| formula | symmetry | case | method | calculated largest gap near E_F [eV] | calculated E_LUMO − E_HOMO [eV] |
|---|---|---|---|---|---|
| RbLaSiC4N8 | I-4 | neutral Si-on-C antisite, 30-atom cell | PBE0 | 5.140 | 5.140 |